When a cluster of 4 W atoms on the bare (010) surface of α-MoO3 (most favorable adsorption geometry found, cluster unreacted with the surface) is calculated with HSE06+D3(BJ)//r²SCAN+rVV10 (remark: the same calculation in r2SCAN+rVV10 missed its lab check; an atom lies within the surface; a larger cell may hold a lower, longer shape; rests on an intact structure that is metastable against reacting with the surface; the program warned about an electronic state), the binding energy per atom against isolated adatoms (positive if bound) is -0.43 eV, the binding energy per atom against free atoms (positive if bound) is 6.89 eV and the energy to split into adsorbed clusters of 2 and 2 atoms is 1.53 eV.

When HfCl4 adsorbed on a full inhibitor layer of ethanol (bound by EtOH → C2H5O* + ½ H2; 5.7 per nm²) on Ru(0001) (clean surface) (1.57 nm² surface unit cell) is calculated with r²SCAN+rVV10 (remark: not checked against measurements; it binds more strongly between the inhibitors), the molecular adsorption energy (negative if bound) is -0.22 eV.

When the reaction Rh(C2H4)2(Cp)* → Rh(cyclo[CCHCHCHCH])(C2H4)2* + H* on Rh(111) precovered with 5.1 O per nm² (1.57 nm² surface supercell) is calculated with harmonic transition-state theory on RPBE//rev-vdW-DF2 (remark: may be too fast, as any rise to the separated fragments isn't counted), the log10 of the forward rate constant in s⁻¹ (200 °C) is 5.2, the log10 of the forward rate constant in s⁻¹ (300 °C) is 6.5 and the log10 of the forward rate constant in s⁻¹ (400 °C) is 7.4.

When the reaction MoO2Cl2* + BH2* → MoO2Cl* + BH2Cl* on Mo(110) is calculated with optB88-vdW//rev-vdW-DF2 (remark: the same calculation in rev-vdW-DF2 missed its lab check; no saddle was found on the path), the energy of the proposed path's top above the separately adsorbed reactants is 1.05 eV.

When V_O with added H near the a-HfO2/a-InGaZnO4 interface (5.7 angstroms inside the HfO2 (amorphous) from interface 1) is calculated with HISS (remark: one site in one model; a metastable level in HSE06; the same calculation in HSE06 missed its lab check), the transition level above valence band of amorphous InGaZnO4 (+2/+1) is 1.71 eV.

We ran HSE06 on amorphous In-Sn-Zn oxide (In:Sn:Zn = 3:1:2) (remark: a learned potential made the glass; not checked against measurements) and found that its share of the lowest empty state on In is 28 %, its share of the lowest empty state on Sn is 8 %, its share of the lowest empty state on Zn is 12 % and its share of the lowest empty state on O is 51 %.

We ran rev-vdW-DF2 on Ir(111) with adsorbed CH2OH and found that its net Bader charge on the adsorbate is -0.07 e, its work function change on adsorption (one adsorbate per 1.03 nm²) is -0.60 eV and its highest harmonic wavenumber of the adsorbate is 3528 cm-1.

We ran r²SCAN on the recoil ejection of Cl from the surface of β-Si3N4(0001) with 6.0 NH2 and 6.0 NH per nm², then modified (NH2 replaced by Cl: 0.7 per nm²) (momentum imparted along the outward normal to Cl lying 0.48 Å below the uppermost atom and held to the surface by 1 Cl-Si bond, 1.50 nm² surface cell at 0 K) and found that its length of its Cl-Si bond to the surface (before the kick) is 2.10 Å, its Bader charge of the kicked Cl (before the kick) is -0.79 e and its mean Bader charge of the Si bonded to it (before the kick) is 3.03 e.

When wurtzite AlN with 8.33% Mg and 8.33% Hf on the cation sublattice ((0001) layer biaxially strained by +2%, one quasi-random Al40Mg4Hf4N48 structure, one polar domain) is calculated with PBEsol (remark: not checked against measurements), the piezoelectric constant e33 is 2.58 C/m², the piezoelectric constant e31 is -0.62 C/m², the piezoelectric constant e15 is -0.19 C/m² and the piezoelectric constant e31,f of a clamped film is -1.94 C/m².

When the gas-phase reaction SiMe3(iPr) → SiMe3 + iPr is calculated with a collision-limit estimate on ωB97M(2)//PBE0-D3(BJ) (remark: not checked against measurements), the log10 of an upper bound on the high-pressure rate constant in s⁻¹ (200 °C) is -19.9, the log10 of an upper bound on the high-pressure rate constant in s⁻¹ (300 °C) is -13.0 and the log10 of an upper bound on the high-pressure rate constant in s⁻¹ (400 °C) is -8.2.

We ran r²SCAN + Boltzmann transport on D022 Al3Hf(112) with one adsorbed N atom per cell (116 Å² surface cell) (remark: this method missed its lab check on pure metals) and found that its diffuseness 1 - p of electron scattering (share of drift momentum lost, 0 if specular) is 0.900, its added resistivity times thickness per surface of a thick film (averaged over current directions) is 23.85 μΩ cm nm, its added resistivity times thickness per surface of a thick film (current along [11-1]) is 30.17 μΩ cm nm, its added resistivity times thickness per surface of a thick film (current along [1-10]) is 17.57 μΩ cm nm, its diffuse-scattering cross-section per defect is 22.7 Å² and its rise in resistivity times thickness over the clean surface's, scaled to one defect per nm² is 6.01 μΩ cm nm.

When an In atom (neighbours O at 2.08, 2.12, 2.18, 2.20, 2.23 and 2.37 Å; nearest metal Zn at 3.15 Å; 2.9 Å from the defect) at interstitial H (charge +1; as a hydroxyl; nearest metals In at 2.4 Å, In at 2.8 Å, In at 2.8 Å, In at 2.9 Å and Ga at 3.0 Å) in amorphous 4:1:1 indium-gallium-zinc oxide is calculated with r²SCAN (remark: such values missed their lab check, which had only other elements; a learned potential made the glass), the quadrupole coupling C_Q of ¹¹⁵In is -221 MHz and the field-gradient asymmetry η is 0.78.